As7 Ga4 In3 [No. 146], neutral As vacancy (site 2 of 3), 28-atom host supercell, chemical potentials taken from the elemental phases
functional: GGA-PBEsol
formation energy E_f: 3.31 eV

Cu2 Mg1 O4 [No. 74], neutral O vacancy (next to 3 Cu and 1 Mg), 28-atom host supercell, chemical potentials taken from the elemental phases
functional: r²SCAN
remark: doubtful
formation energy E_f: 0.25 eV

ScPt5P [P4/mmm], neutral Sc-on-Pt antisite (11-fold site), 28-atom cell, from the pure elements
functional: r²SCAN
formation energy E_f: -0.51 eV

Cd2 Hg3 S1 Te4 [No. 8], neutral Cd vacancy (next to 3 S and 1 Te), 30-atom host supercell, chemical potentials taken from the elemental phases
functional: SCAN+rVV10
remark: doubtful: it includes the strain energy of another functional's geometry
formation energy E_f: 2.53 eV

ordered W0.25Mo0.75 [No. 223], neutral Mo-on-W antisite, W-rich limit, 32-atom supercell
functional: BEEF-vdW
remark: doubtful: it includes the strain energy of another functional's geometry
formation energy E_f: -0.10 eV

As2 Ge2 Hf1 Zr1 [No. 99], neutral Zr-on-Hf antisite, 24-atom host supercell, chemical potentials taken from the elemental phases
functional: LDA
remark: doubtful: it includes the strain energy of another functional's geometry
formation energy E_f: -0.31 eV

C1 N2 Nb3 [No. 36], neutral N-on-C antisite, 24-atom host supercell, chemical potentials taken from the elemental phases
functional: PET-OMat-S (machine-learned potential)
formation energy E_f: -1.16 eV

CuAuF5 [C2/c], neutral Cu vacancy, 28-atom cell, from the pure elements
functional: HSE
remark: doubtful: it includes the strain energy of another functional's geometry
formation energy E_f: 6.80 eV

Ca2 Pt3 Si4 Zn1 [No. 115], neutral Si vacancy (site 3 of 3), 40-atom host supercell, chemical potentials taken from the elemental phases
functional: HSE
remark: doubtful: it includes the strain energy of another functional's geometry
formation energy E_f: 1.41 eV

Mg3 Rh2 Ru1 Sn3 [No. 189], neutral Sn-on-Mg antisite, 27-atom host supercell, chemical potentials taken from the elemental phases
functional: BEEF-vdW
remark: doubtful: it includes the strain energy of another functional's geometry
formation energy E_f: 0.53 eV

Sn3Si5 [P3m1], neutral Si vacancy (site 4 of 5), 32-atom cell, Sn-rich
functional: r²SCAN
formation energy E_f: -0.11 eV

ordered La2Br2.5Cl0.5 [No. 12], neutral La vacancy (next to 4 Br and 2 Cl), 30-atom host supercell, chemical potentials taken from the elemental phases
functional: PET-MAD-S 1.6 (machine-learned potential)
formation energy E_f: 0.46 eV

Nb3 Re1 Se8, neutral Se vacancy (site 3 of 4) in a sheet, 36-atom host supercell, chemical potentials taken from the elemental phases
functional: GGA-PBEsol
formation energy E_f: 2.55 eV

Ge1 Si7 Ti6 Zr2 [No. 8], neutral Si vacancy (site 4 of 5), 32-atom host supercell, chemical potentials taken from the elemental phases
functional: SevenNet-l3i5 (machine-learned potential)
formation energy E_f: 1.97 eV

Al2 Pd1 Pt8 [No. 2], neutral Al vacancy, 33-atom host supercell, chemical potentials taken from the elemental phases
functional: SOGGA
remark: doubtful: it includes the strain energy of another functional's geometry
formation energy E_f: 3.80 eV

Ba2 La2 Ni1 O12 Te2 [No. 148], neutral La vacancy, 38-atom host supercell, chemical potentials taken from the elemental phases
functional: GGA-PBEsol
formation energy E_f: 12.60 eV

Mo1 Se3 Ta1 Te1 [No. 25], neutral Mo vacancy (next to 4 Se and 2 Te), 24-atom host supercell, chemical potentials taken from the elemental phases
functional: r²SCAN+rVV10
remark: doubtful: the cells may differ in a second way, such as a distortion that only some of them made, so their differences needn't come from the stated change
formation energy E_f: 2.77 eV

Ag1 Cs2 F5 [No. 123], neutral Ag vacancy, 32-atom host supercell, chemical potentials taken from the elemental phases
functional: vdW-DF2
remark: doubtful: it includes the strain energy of another functional's geometry
formation energy E_f: 4.73 eV

ordered Hf0.75Zr0.25O2 [No. 12], neutral O vacancy (site 1 of 3), 36-atom host supercell, chemical potentials taken from the elemental phases
functional: r²SCAN
remark: doubtful: two programs disagree under PBEsol
formation energy E_f: 7.27 eV

As1 Bi2 La6 Te3 [No. 2], neutral Te vacancy (site 1 of 2), 36-atom host supercell, chemical potentials taken from the elemental phases
functional: HSE
remark: doubtful: it includes the strain energy of another functional's geometry
formation energy E_f: 4.37 eV

ordered GaSe0.75S0.25 [No. 31], neutral Ga vacancy (site 1 of 4), 32-atom host supercell, chemical potentials taken from the elemental phases
functional: r²SCAN+D3(BJ)
formation energy E_f: 2.75 eV

In4Ga2As3Sb3 [Pm], neutral As vacancy (site 3 of 3), 24-atom cell, from the pure elements
functional: HSE
remark: doubtful: it includes the strain energy of another functional's geometry
formation energy E_f: 2.77 eV

Hf1 N5 Ti2 Zr2 [No. 71], neutral Ti-on-Zr antisite, 50-atom host supercell, chemical potentials taken from the elemental phases
functional: HSE
remark: doubtful: it includes the strain energy of another functional's geometry
formation energy E_f: 0.24 eV

Ca3Ni2Ga3 [P-1], neutral Ca vacancy (14-fold site), 32-atom cell, from the pure elements
functional: r²SCAN
formation energy E_f: 2.22 eV

Ba2 Ga3 Ge4 In1 [No. 115], neutral In-on-Ge antisite (site 3 of 3), 30-atom host supercell, chemical potentials taken from the elemental phases
functional: TM
remark: doubtful: it includes the strain energy of another functional's geometry
formation energy E_f: -0.08 eV

Ag12 Al1 Mg3 [No. 123], neutral Ag vacancy (site 4 of 5), 32-atom host supercell, chemical potentials taken from the elemental phases
functional: r²SCAN+SOC
remark: doubtful: it includes the strain energy of another functional's geometry
formation energy E_f: 0.79 eV

Ta3S2 [I4/mmm], neutral C interstitial, 25-atom cell, from the pure elements
functional: r²SCAN
remark: doubtful: it includes the strain energy of another functional's geometry
formation energy E_f: 1.99 eV

Ag2 Au10 Ca1 [No. 2], neutral Au-on-Ag antisite, 26-atom host supercell, chemical potentials taken from the elemental phases
functional: SOGGA11
remark: doubtful: it includes the strain energy of another functional's geometry
formation energy E_f: -0.14 eV

Ge1 Hf1 Pt1 [No. 62], neutral Pt interstitial, 24-atom host supercell, chemical potentials taken from the elemental phases
functional: rSCAN
remark: doubtful: it includes the strain energy of another functional's geometry
formation energy E_f: 4.25 eV

Mo3 W4 [No. 12], neutral W vacancy (site 2 of 2), Mo-rich limit, 28-atom supercell
functional: TM
remark: doubtful: it includes the strain energy of another functional's geometry
formation energy E_f: 3.91 eV

Al1 As2 Ga3 Sb2 [No. 5], neutral Ga-on-Al antisite, 32-atom host supercell, chemical potentials taken from the elemental phases
functional: r²SCAN+D4+SOC
remark: doubtful: it includes the strain energy of another functional's geometry
formation energy E_f: 0.18 eV

Mg3 Pt12 Sc1 [No. 123], neutral Sc-on-Mg antisite (site 1 of 2), 32-atom host supercell, chemical potentials taken from the elemental phases
functional: HSE
remark: doubtful: it includes the strain energy of another functional's geometry
formation energy E_f: -2.24 eV